RhIrCu₂ (R3m, no. 160) | r2SCAN | magnetization M: 0.00 μ_B/atom
EuNiIn2 (Cmcm) | r2SCAN | magnetization M: 1.77 μ_B/atom
PrZrGe (I4/mmm, no. 139) | r2SCAN (remark: 4f moments left out) | magnetization M: 0.53 μ_B/atom
SrNbN₂ (R3̄m, no. 166) | r2SCAN | magnetization M: 0.00 μ_B/atom
Dy2Tm3Pd2Tl (I-42m) | r2SCAN (remark: 4f moments left out; the magnetic order is undecided) | magnetization M: 0.08 μ_B/atom
ZnSc₂S₄ thiospinel | r2SCAN | magnetization M: 0.00 μ_B/atom
Na₂ZnS₂ (Ibam, no. 72) | r2SCAN | magnetization M: 0.00 μ_B/atom
Cs₃TlCl₄ (Im3̄m, no. 229) | r²SCAN+rVV10 | magnetization M: 0.00 μ_B/atom